- CuAl7 (Cmmm, No. 65): r²SCAN mean density of states in a window of roughly ±0.2 eV centred on EF 0.321 states/eV per atom
- TaZr2Te6 (P-3m1, No. 164): r²SCAN+D3(BJ) mean density of states in a window of roughly ±0.2 eV centred on EF 0.418 states/eV per atom
- Cs2ThI2Br4 (C2/m, No. 12): PET-OMat-S (machine-learned potential) ω_max(Γ) of the simulation cell 177.3 cm-1, Cs2ThI6–Cs2ThBr6 mixing energy (P-3m1 endmembers as reference) 0.912 meV per atom
- lithium tetrathioantimonate (Li3SbS4) (P-43m, No. 215): HSE06 frequency of the lowest Γ-point optical mode (negative values denote imaginary frequencies) 127.5 cm-1
- YGe3 (Cmcm, No. 63), +1% [010] uniaxial strain: PBEsol frequency of the lowest Γ-point optical mode (negative values denote imaginary frequencies) 60.49 cm-1
- Li2CdI4 (P-42m): PBEsol C13 11.07 GPa, C33 17.22 GPa, C44 8.20 GPa, Poisson's ratio from the Hill-averaged bulk and shear moduli 0.315, polycrystalline longitudinal sound velocity 2.100 km/s, transverse acoustic velocity vT in polycrystalline form 1.091 km/s
- In4P3Te (Pm-3m, No. 221): r²SCAN mean density of states in a window of roughly ±0.4 eV centred on EF 0.330 states/eV per atom
- BeCaSnSiP4 (I-4, No. 82): MGGAC (remark: doubtful) electron effective mass m* 0.52 m_0
- Sr4AlGa3O10 (Fmm2), on the lattice of Ca4AlGa3O10: r²SCAN (remark: without LO-TO splitting) highest phonon wavenumber at q = 0 (without LO–TO splitting) 854 cm-1
- Zr3In3Al2 (P-62m): PBEsol ΔEf -0.4 eV per atom
- BaPbCdO2Br2 (Cm): PBEsol (remark: without LO-TO splitting) highest phonon wavenumber at q = 0 (without LO–TO splitting) 506 cm-1
- Cd2SnSiAs4 (I-4, No. 82): r²SCAN (remark: without LO-TO splitting) highest phonon wavenumber at q = 0 (without LO–TO splitting) 371 cm-1